According to r2SCAN meta-GGA, SrHgBe2F8 [C2/m] has a theoretical minimum direct band gap with spin-orbit coupling of 4.25 eV.

At the r2SCAN+rVV10 level, Sr4SnI4 [C2/m] shows a theoretical minimum direct band gap with spin-orbit coupling of 0.51 eV.

At the r2SCAN meta-GGA level, K2TaPN4 [I-4] shows a theoretical minimum direct band gap with spin-orbit coupling of 3.48 eV.

At the r2SCAN+rVV10 level, Cs3Sb2Br3Cl6 [P-3m1] shows a theoretical minimum direct band gap with spin-orbit coupling of 2.19 eV.